Q: What does rev-vdW-DF2 give for solid In(C8H7F3NO2)3 (C8H7F3NO2 has SMILES Cc1nc(C=C([O-])C(F)(F)F)oc1C) (molecular crystal, space group Pbca, 8 formula units per primitive cell, hypothetical packing copied from the Al analogue) (remark: this method missed its lab check on differences between like compounds; this functional's sublimation energies depend on the pseudopotentials)?
A: The static sublimation energy (no vibrations) is 171.1 kJ/mol, the sublimation enthalpy at 298 K (estimated as the static energy minus 2RT) is 166.2 kJ/mol, the energy to separate the crystal into unrelaxed molecules is 187.2 kJ/mol and the energy change of a free molecule on relaxing from its shape in the crystal is -16.1 kJ/mol.

Task: estimate the HSE06 hybrid DFT result for Cr_{i} in cubic Zn4SeS3 in P-43m (ordered phase of the alloy) (remark: a lower state may be missing; less sure for a partly filled d or f shell; the host's gap may be too narrow; this method missed its lab check).
Answer: transition level above valence band (+2/+1) 1.10 eV and transition level below conduction band (+2/+1) 1.94 eV

Task: estimate the r²SCAN+rVV10 result for ZrO2:Se in the polar Pca21 orthorhombic phase, 1.56% anion-site substitution (Zr32O63Se cell at zero stress, coherent polarization reversal in which polar layers become spacers and vice versa).
Answer: mean travel of the anions relative to the cations 0.565 Å and effective charge of an anion over its travel -1.96 e

Task: estimate the r²SCAN+rVV10//rev-vdW-DF2 result for SiH(CH3)3* → Si(CH3)3* + H* on Mo(110) precovered with 10.7 F/nm² (in-plane cell area 1.12 nm²) (remark: the same calculation in rev-vdW-DF2 missed its lab check on clean surfaces' barriers; the layer has a lower arrangement that the search missed; the layer rearranges into a higher form than its reference, and a lower one may exist; any barrier to entering the layer is left out).
Answer: energy of the transition state relative to the gas-phase reactant -0.92 eV

Task: estimate the ωB97M-V/SMD//B3LYP-D4 result for the aqueous cleavage of the Si-O bond of Si(OH)3-OSiH3 (a cluster model of SiO2) by H3PO4 with H3O⁺ (3 further explicit waters, etchant at 1 mol/L, its parts already together, associative path) (remark: this method missed its lab check).
Answer: electronic energy of the product complex relative to the separated reactants -34.2 kJ/mol

Q: What does ωB97M-V/SMD//B3LYP-D4 with 12 explicit outer waters give for the aqueous half-reaction [TiF2(OH)3(H2O)]⁻ + H⁺ + e⁻ ⇌ [TiF2(OH)2(H2O)2]⁻ (remark: the method's mean absolute error on like measurements is 0.19 V)?
A: The standard reduction potential vs SHE is -0.04 V.

Task: estimate the r²SCAN + transition-state theory with r²SCAN vibrations result for orthorhombic Al6Re in Cmcm (0.2 at% Al above stoichiometry) (remark: this method missed its lab check on diffusion in compounds; a lower path may exist; may not be converged with the cell's size).
Answer: Arrhenius activation energy at 300 °C of the net-transport (not tracer) diffusivity of whole formula units (along b) 4.24 eV, log10 of the net-transport (not tracer) diffusivity of whole formula units in cm²/s at 100 °C (along b) -58.8, log10 of the net-transport (not tracer) diffusivity of whole formula units in cm²/s at 300 °C (along b) -38.8, log10 of the net-transport (not tracer) diffusivity of whole formula units in cm²/s at 400 °C (along b) -33.3, prefactor of the net-transport (not tracer) diffusivity of whole formula units (along b) 0.03 cm²/s and activation volume of the net-transport (not tracer) diffusivity of whole formula units (along b) 0.47 atomic volumes

Q: What does GGA-PBEsol give for nickel at the coincidence-lattice interface of molybdenum (110) with the nitrogen-terminated (0001) face of WC-type TaN (solute coverage 1 atom per 1.05 nm², 15:14 coincidence cell, 0.4° rotation, TaN strained 1.4% and -0.7%) (remark: not checked against measurements; an idealized interface, with no sites tried inside the TaN)?
A: The segregation energy from a substitutional site in bulk Mo (negative if bound) (most stable site) is -0.53 eV.